Simulation summary

With DFT-LDA, we obtain for a magnesium-for-indium substitution (MgIn) in Ti2In [Cmcm] (1 out of 12) a D(E) averaged from about 0.4 eV below to about 0.4 eV above EF of 1.191 states/eV per atom.
Calculations on Ni2AuCu8 [C2/m] with MACE-MPA-0 (machine-learned potential) (remark: without LO-TO splitting) yield a highest Γ-point phonon frequency of 221 cm⁻¹.
With MACE-MPA-0 (machine-learned potential), we obtain for ZnHg3Te4 [P-43m] an E_form of -0.26 eV/atom.
With DFT (r2SCAN), we obtain for a neutral Cu vacancy in MgAuCu2 [P4/mmm] (32-atom cell) a D(E) averaged from about 0.4 eV below to about 0.4 eV above EF of 0.296 states/eV per atom.
With PET-OMat-S (machine-learned potential), we obtain for CaFe2C2 [Fddd] a G_Hill of 82.32 GPa, a Hill Young's modulus EH of 214.8 GPa, a Poisson's ratio from the Hill-averaged bulk and shear moduli of 0.304, an isotropic aggregate VP of 7.510 km s⁻¹, an isotropic aggregate VS of 3.982 km s⁻¹ and a θD from elastic constants of 591.4 K.
With hybrid DFT (HSE06), we obtain for a neutral B-on-N antisite in Ti2BN [Cmcm] (32-atom cell, from the pure elements) (remark: doubtful: it includes the strain energy of another functional's geometry) an E_f of 2.28 eV.
Calculations on a vanadium-for-nickel substitution in Cu3Au-type PtNi3 (1 out of 24) with DFT (r2SCAN) (remark: doubtful: two programs disagree under PBEsol) yield a total spin moment ms of the cell of 19.01 μB.
With r2SCAN+SOC, we obtain for a gold-for-ruthenium substitution (AuRu) in Nb6RuIn [Pm-3] (1 out of 4) a D(E) averaged from about 0.4 eV below to about 0.4 eV above EF of 0.856 states/eV per atom.
With DFT (PBEsol), we obtain for neutral silver on the gallium site (AgGa) (4-fold site) in Sr2Au4AgGa3 [C222] (30-atom supercell, elemental reference states) an E_f of 0.42 eV.
Calculations on a neutral zinc-site vacancy (VZn) (site 2 of 2) in Zn3GeSb4 [I-42m] (32-atom supercell, elemental reference states) with DFT (PBEsol) yield an E_f of 1.20 eV.
With mBEEF, we obtain for a sulfur-for-selenium substitution (SSe) (3-fold site) in a sheet of SbSe2 (1 out of 48) an ionisation energy of 5.47 eV.
Calculations on Ru3Pt5 [P4/mmm] with DFT-LDA (remark: doubtful: it includes the strain energy of another functional's geometry) yield an E_form of 0.04 eV/atom.
With HISS, we obtain for a (100) slab of MgZn2WN4 [I-42m] (9.4 Å thin film) an ionisation energy of 6.85 eV.
With SOGGA, we obtain for a neutral Tl vacancy in Na2AgTlF6 [R3] (40-atom cell) a total spin moment ms of the cell of 2.934 μB and a largest on-site spin moment of 0.532 μB.
With DFT-LDA, we obtain for a chlorine-for-bromine substitution (ClBr) (site 2 of 2) in RbK2SbBr6 [R3] (1 out of 18) (remark: doubtful: it includes the strain energy of another functional's geometry) an energy of substitution of -0.15 eV.
With DFT (PBEsol), we obtain for a (110) slab of AuCu2Zn [Pmm2] (6.5 Å thin film) (remark: doubtful) a D(E) averaged from about 0.2 eV below to about 0.2 eV above EF of 0.375 states/eV per atom.
With DFT (r2SCAN), we obtain for neutral interstitial hydrogen (H(i)) in Hf3P [Cmcm] (24-site supercell, μ_Hf at the Hf-rich limit) an E_f of -0.51 eV.
With mBEEF, we obtain for a tungsten-for-tantalum substitution (WTa) in TaMnGe [P-62m] (1 out of 9) (remark: doubtful: it includes the strain energy of another functional's geometry) an energy of substitution of 1.06 eV.
With PET-OMAD-S (machine-learned potential), we obtain for Mg4RuRhIrAu [P2/m] an E_form of -0.25 eV/atom.
Calculations on a bismuth-for-silicon substitution (Bi(Si)) (site 5 of 6) in Ti3VSi8 [C2] (1 out of 24) with r2SCAN+SOC yield an energy of substitution of 3.43 eV.
Calculations on an antimony-for-tellurium substitution (SbTe) (site 1 of 3) in Cd8SeTe7 [Fmm2] (7.14% Sb-doped) with DFT (r2SCAN) yield an a of 9.151 angstrom, a length of lattice vector b of 18.32 angstrom, a unit-cell edge length c of 13.10 angstrom, a mean dopant–neighbour distance over the 4 closest atoms of 2.772 angstrom and a per-atom volume change ΔV/V0 of -0.184 %.
With WC, we obtain for BaSrTiSnO6 [F-43m] a G_Hill of 105.5 GPa, a Hill Young's modulus EH of 261.8 GPa, a highest phonon frequency at q = 0 for the cell used in the calculation of 785.0 cm⁻¹, a Poisson's ratio from the Hill-averaged bulk and shear moduli of 0.241, an isotropic aggregate VP of 7.074 km s⁻¹ and an isotropic aggregate VS of 4.133 km s⁻¹.
With B3PW91, we obtain for a neutral S vacancy in Se2S [P21] (48-atom cell) a computed largest eigenvalue gap in the neighborhood of the Fermi level of 1.910 eV and a computed energy gap between occupied and unoccupied states of 1.910 eV.
With HSE12, we obtain for a cerium-for-lanthanum substitution (CeLa) in MgLa2Si2 [P4/mbm] (1 out of 12) a D(E) averaged from about 0.4 eV below to about 0.4 eV above EF of 0.255 states/eV per atom, an electron spin polarization in an energy window around EF of 0.52 %, a total spin moment ms of the cell of 1.042 μB and a largest on-site spin moment of 0.998 μB.